Simulation summary

When Mg2Zn3 in R-3m is calculated with r²SCAN, the mean atomic volume is 16.6 Å³ per atom.

When the neutral O vacancy in Y5Ir2O12 in C2/m is calculated with r²SCAN, the total magnetic moment difference (cell with one vacancy minus perfect cell) is 0.00 μ_B.

We ran HSE06 on P4S4 in P2_1/c and found that its calculated VBM–CBM gap is 2.69 eV.

When CaCd2P2 in P-3m1 is calculated with the study of doping limits (r2SCAN+rVV10, against HSE06's band edges), the n-type doping limit below the CBM is 0.35 eV and the p-type pinning level E_pin − E_VBM is -0.61 eV.

When palladium dissolved at low concentration in Fe5Co4 in I4/mmm is calculated with r²SCAN, the E_sol(Pd) is 0.38 eV, the Pd solution enthalpy at saturation is 0.56 eV and the ΔV_rel(Pd) is 5.0 Å3.

When HgCd4S5 in I-4 is calculated with r2SCAN+rVV10, the total magnetic moment per atom is 0.00 μ_B/atom.

When KAg3Mn(CN)6 in P312 is calculated with HSE06, the calculated VBM–CBM gap is 3.24 eV.

We ran r2SCAN, harmonic on V2B in I4/mcm and found that its lowest Γ-point optical phonon frequency (r2SCAN, negative if imaginary) is -214 cm-1, its largest vibrational wavenumber at the Brillouin-zone centre (r2SCAN, LO shift omitted) is 634 cm-1, its lowest wavenumber of the cell-doubling phonons calculated with r2SCAN (negative if imaginary) is -106 cm-1, its max. imag. phonon freq. (r2SCAN, listed as negative, 0 if none) is -214 cm-1 and its maximum phonon energy ħω_max (r²SCAN) is 634 cm-1.

We ran r2SCAN+rVV10 on Na3SbSe3 in P2_13 and found that its mean atomic volume is 25.4 Å³ per atom.

When Zr4Tl2S in C2/m is calculated with r²SCAN, the total magnetic moment per atom is 0.00 μ_B/atom.

We ran r²SCAN on CrOF in Pmmn and found that its total magnetic moment per atom is 0.00 μ_B/atom.

When a Be interstitial defect in Co14Al in P4_2/mnm is calculated with r²SCAN, the Eb of one added Be atom is -1.11 eV, the volume change on inserting one Be atom is 9.5 Å3 and the total magnetic moment of the cell with one extra Be atom relative to the pristine cell is -1.37 μ_B.

When a (11-20)-oriented surface of Cs3Tb2Br9 in R-3c is calculated with r2SCAN+rVV10, the surface energy γ is 0.17 J/m².

We ran r²SCAN on a (01-11)-oriented surface of Au2Cd3 in P-3m1 and found that its surface energy γ is 0.64 J/m².

We ran r²SCAN on a (121)-oriented surface of Cu4Si in I4/m and found that its r2SCAN molecular adsorption energy of NH3 is -0.67 eV.

We ran the study of adsorption in HSE06+D4 (starting from r2SCAN's structures) on a (100)-oriented surface of Ag2HgSiSe2S2 in C2 and found that its energy of adsorption of CO from the D4-corrected HSE06 hybrid functional is -0.28 eV.

When cubic Laves phase LaAl2 is calculated with r2SCAN+rVV10, the formation enthalpy is -0.55 eV per atom. Experimentally, it has a formation enthalpy of -36 kcal/mol (298 K).

When a (001)-oriented surface of ZrSnSe4 in P2/m (slab: large) is calculated with the study of adsorption in HSE06 (starting from r2SCAN+rVV10's structures), the HSE06 adsorption energy of H is 0.22 eV.

When Cd2Ge2AsP3 in C2 is calculated with r2SCAN with spin-orbit coupling, the r2SCAN overall share of valence-band-edge spins along a single axis is 82 %, the CB-edge spin splitting Δc from r2SCAN is 0.000 meV, the r2SCAN k-linear spin-splitting coefficient at the CBM is 0.17 eV Å, the r2SCAN Rashba fraction of the CBM spin texture is 91 %, the r²SCAN single-axis weight of the spin polarisation at the bottom of the conduction band is 66 % and the r2SCAN overall share of conduction-band-edge spins along a single axis is 66 %.

We ran r2SCAN+rVV10 on AgCd2AlSe4 in I-42m and found that its crystallographic density Dx is 5.33 g/cm^3, its energy relative to competing phases is -1 meV per atom and its atomization energy per atom is 3.27 eV per atom.

We ran r²SCAN on scheelite-type LuVO4 and found that its crystallographic density Dx is 7.09 g/cm^3, its energy relative to competing phases is 21 meV per atom and its atomization energy per atom is 6.62 eV per atom. In experiments on LuVO4 (zircon type, I41/amd), the density is 6.23 g/cm³.

When Nb2Mo in I4/mmm is calculated with r²SCAN, the calculated VBM–CBM gap is 0.00 eV.

We ran r²SCAN on SmCuS2 in P21/c and found that its modulus of rigidity (G) is 44 GPa and its E-modulus is 112 GPa.

We ran GGA-PBEsol on NbAs in I4_1md and found that its modulus of rigidity (G) is 98 GPa and its E-modulus is 248 GPa.